Calculated properties

r2SCAN+rVV10 gives initially bare Al(110), after adsorbing 1.1 O per nm² (0.90 nm² cell) (remark: from a provisional projection) a mean O-Al ICOHP for added O bonded to 3 Al of -4.92 eV and a ⟨ICOBI⟩(O–Al), added O, CN_Al = 3 of 0.49.